When TiAg2Zn (space group I4/mmm, no. 139) is calculated with PET-OMAD-S (machine-learned potential), the lowest zone-centre optic mode frequency (negative when imaginary) is 118.1 cm^-1.
We ran GGA-PBEsol on MgMo2O4 (space group Fd-3m, no. 227) (under 6 GPa) and found that its lowest zone-centre optic mode frequency (negative when imaginary) is -491.9 cm^-1.
When W3As4 (space group I4/mmm, no. 139) is calculated with SevenNet-0 (machine-learned potential) (remark: doubtful: it relaxed to a cell whose proportions differ from the given one's by over 8%), the lowest zone-centre optic mode frequency (negative when imaginary) is -102.7 cm^-1.
We ran GGA-PBEsol on Y3TaS7 (space group Cmcm, no. 63) and found that its lowest zone-centre optic mode frequency (negative when imaginary) is -98.04 cm^-1.
When ZrPd3Au2 (space group Cmmm, no. 65) is calculated with HSE, the lowest zone-centre optic mode frequency (negative when imaginary) is 83.15 cm^-1.
When YSc2Al3N6 (space group P-3m1) is calculated with r²SCAN, the lowest zone-centre optic mode frequency (negative when imaginary) is 108.2 cm^-1, the orientation-averaged phonon thermal conductivity at room temperature is 8.729 W m-1 K-1, the lattice thermal conductivity perpendicular to the c axis at room temperature is 9.211 W m-1 K-1 and the Tr(κL)/3 at room temperature with zero isotopic mass variance is 8.731 W m-1 K-1.
When MoNi2 (space group Fd-3m) is calculated with HSE (remark: doubtful: a missing or small moment may come from starting with too little spin, or none), the lowest zone-centre optic mode frequency (negative when imaginary) is 145.8 cm^-1.
When HfPtSSe3 (space group P3m1, no. 156) (biaxially strained by +4.5% in the (0001) plane) is calculated with HSE06+D3, the lowest zone-centre optic mode frequency (negative when imaginary) is 20.95 cm^-1.
When RbPbIrH6 (space group F-43m, no. 216) is calculated with r²SCAN, the lowest zone-centre optic mode frequency (negative when imaginary) is 30.89 cm^-1.
We ran GGA-PBEsol on TiPt2O6 (space group P-31m, no. 162) and found that its lowest zone-centre optic mode frequency (negative when imaginary) is 155.2 cm^-1.
When BaCa2SeO6 (space group R-3, no. 148) (biaxially strained by -1% in the (0001) plane) is calculated with r²SCAN, the lowest zone-centre optic mode frequency (negative when imaginary) is 91.21 cm^-1, the one-third of the trace of the high-frequency dielectric tensor is 3.562, the static refractive index n(0) averaged over directions is 1.887 and the birefringence (ne − no) is -0.013.
When CdCN2 (cadmium cyanamide) (space group R-3m, no. 166) (biaxially strained by +1% in the (0001) plane) is calculated with r²SCAN, the lowest zone-centre optic mode frequency (negative when imaginary) is 188.9 cm^-1, the one-third of the trace of the high-frequency dielectric tensor is 4.130, the static refractive index n(0) averaged over directions is 2.032 and the birefringence (ne − no) is 0.640.
We ran r²SCAN on Ba2OS (space group R-3m, no. 166) and found that its lowest zone-centre optic mode frequency (negative when imaginary) is 65.84 cm^-1.
When La2ZrTaGe2 (space group Immm, no. 71) is calculated with r²SCAN, the lowest zone-centre optic mode frequency (negative when imaginary) is 74.76 cm^-1.
When BaCu2GeS4 (space group P3121, no. 152) is calculated with r2SCAN+D3(BJ)-ATM, the lowest zone-centre optic mode frequency (negative when imaginary) is 48.72 cm^-1, the one-third of the trace of the high-frequency dielectric tensor is 7.037 and the static refractive index n(0) averaged over directions is 2.653.
We ran r2SCAN+D4 on InGaMgO4 (space group Imma) and found that its lowest zone-centre optic mode frequency (negative when imaginary) is 97.61 cm^-1, its one-third of the trace of the high-frequency dielectric tensor is 3.572 and its static refractive index n(0) averaged over directions is 1.890.